{"formula": "Cd₂Zn₂Te₃S", "sg": "Cm", "xc": "PBEsol", "volume [Å³ per atom]": 28.6}
{"formula": "Zr₅NO₂", "sg": "C2/c", "xc": "MACE-MPA-0 (machine-learned potential)", "volume [Å³ per atom]": 15.2}
{"formula": "YLuSc2In2O", "sg": "Cmcm", "xc": "SevenNet-0 (machine-learned potential)", "volume [Å³ per atom]": 22.6}
{"formula": "FeCoNi6", "sg": "Fm-3m", "xc": "EAM (force field)", "volume [Å³ per atom]": 11.0}
{"formula": "BaPbHfZrO₆", "sg": "F4̄3m", "xc": "r²SCAN", "volume [Å³ per atom]": 14.5}
{"formula": "Li₂TlAsSe₂S₂", "sg": "Fmm2", "xc": "SevenNet-0 (machine-learned potential)", "remark": "doubtful: it relaxed to a cell whose proportions differ from the given one's by over 8%", "volume [Å³ per atom]": 24.5}
{"formula": "Ba₂Si (barium silicide)", "sg": "Pnma", "xc": "SevenNet-0+D3(BJ) (machine-learned potential)", "remark": "doubtful: it relaxed to a cell whose proportions differ from the given one's by over 8%", "volume [Å³ per atom]": 37.5}
{"formula": "VNICl₃", "sg": "P1̄", "xc": "PET-OMAD-S+D3(BJ) (machine-learned potential)", "volume [Å³ per atom]": 23.7}
{"formula": "intermetallic Ca₂RuZn₆", "sg": "P3̄m1", "xc": "PBEsol", "volume [Å³ per atom]": 17.5}
{"formula": "Pb5S4Te", "sg": "Immm", "xc": "r²SCAN", "volume [Å³ per atom]": 28.3}
{"formula": "Sn14SiC", "sg": "I-42m", "xc": "r²SCAN", "volume [Å³ per atom]": 31.3}
{"formula": "Sc₂NiPtPd₂ZnCd", "sg": "I2₁2₁2₁", "xc": "PBEsol", "volume [Å³ per atom]": 15.5}